## Zr2TaGe6 [C222]
AM05 results
remark: doubtful: it includes the strain energy of another functional's geometry
enthalpy of formation: -0.54 eV atom⁻¹

## AsAuP [#198]
GGA-PBEsol results
enthalpy of formation: -0.02 eV atom⁻¹

## HfMn2O9Sr3 [#164]
rSCAN results
remark: doubtful: it includes the strain energy of another functional's geometry
enthalpy of formation: -3.00 eV atom⁻¹

## Ag2CdGeTe3Se [Cm]
r2SCAN meta-GGA results
enthalpy of formation: -0.24 eV atom⁻¹

## Ca2LaYGa4Si4 [C2/m]
GGA-PBEsol results
enthalpy of formation: -0.59 eV atom⁻¹

## In6N4PAs [P3m1]
GGA-PBEsol results
enthalpy of formation: 0.07 eV atom⁻¹

## CuNbSe3 [#148]
r2SCAN meta-GGA results
enthalpy of formation: -0.58 eV atom⁻¹

## MnNi3Se2Te2 [#35]
SevenNet-l3i5 (machine-learned potential) results
enthalpy of formation: -0.27 eV atom⁻¹

## CaAl2As2 [R-3m]
RPA@r²SCAN results
enthalpy of formation: -0.82 eV atom⁻¹

## AgNi3 [#25]
r2SCAN meta-GGA results
enthalpy of formation: 0.28 eV atom⁻¹

## Fe7Pd [#139]
RPA@PBEsol results
remark: doubtful: it includes the strain energy of another functional's geometry
enthalpy of formation: -0.03 eV atom⁻¹

## Co3Fe2Re3 [#6]
SOGGA results
remark: doubtful: it includes the strain energy of another functional's geometry
enthalpy of formation: 0.07 eV atom⁻¹

## Ge3SnC4 [Pm]
vdW-DF2 results
remark: doubtful: it includes the strain energy of another functional's geometry
enthalpy of formation: 0.97 eV atom⁻¹

## Mn3Ta4 [#139]
r2SCAN meta-GGA results
enthalpy of formation: -0.10 eV atom⁻¹

## Ba2Pt4GeSb3 [P-4m2]
r2SCAN meta-GGA results
enthalpy of formation: -0.88 eV atom⁻¹

## Co3Ni2Cu [P4mm]
vdW-DF-C09 results
remark: doubtful: it includes the strain energy of another functional's geometry
enthalpy of formation: 0.06 eV atom⁻¹

## Cl6InKZn [#149]
HSE06 hybrid DFT results
remark: doubtful: it includes the strain energy of another functional's geometry
enthalpy of formation: -1.43 eV atom⁻¹

## Bi2Ge3Se6 [#160]
DFT-LDA results
remark: doubtful: it includes the strain energy of another functional's geometry
enthalpy of formation: -0.28 eV atom⁻¹

## KHCO3 (potassium bicarbonate) [#2]
SCAN results
remark: doubtful: it includes the strain energy of another functional's geometry
enthalpy of formation: -1.69 eV atom⁻¹

## Sr2CN2H2 [#164]
r2SCAN meta-GGA results
enthalpy of formation: -0.86 eV atom⁻¹

## Fe5Mn2Pt [#99]
WC results
remark: doubtful: it includes the strain energy of another functional's geometry
enthalpy of formation: 0.01 eV atom⁻¹

## ordered CdSe0.2Te0.8 [#82]
r2SCAN meta-GGA results
enthalpy of formation: -0.60 eV atom⁻¹

## CaCdO2 [#123]
GGA-PBEsol results
enthalpy of formation: -2.09 eV atom⁻¹

## chalcopyrite AgAlS2 [I-42d]
MS0 results
enthalpy of formation: -0.86 eV atom⁻¹

## AsNa2O4Tl [#121]
GGA-PBEsol results
enthalpy of formation: -1.51 eV atom⁻¹

## ordered Cr2Al0.5Ga0.5 [#129]
PET-OMat-S (machine-learned potential) results
enthalpy of formation: -0.08 eV atom⁻¹

## Nb2Rh2SbTl [#122]
r2SCAN meta-GGA results
enthalpy of formation: -0.40 eV atom⁻¹

## ZrNbPt12Sb2 [I4/mmm]
GGA-PBEsol results
enthalpy of formation: -0.49 eV atom⁻¹

## Ag4AuBi2CuTe8 [#119]
LAK results
remark: doubtful: it includes the strain energy of another functional's geometry
enthalpy of formation: 0.07 eV atom⁻¹

## TiTa3Co7Cu [P3m1]
GGA-PBEsol results
enthalpy of formation: -0.22 eV atom⁻¹

## BaLa5O8 [#82]
HSE06 hybrid DFT results
enthalpy of formation: -3.11 eV atom⁻¹

## RbSe4TlY2 [#187]
DFT-LDA results
remark: doubtful: it includes the strain energy of another functional's geometry
enthalpy of formation: -1.56 eV atom⁻¹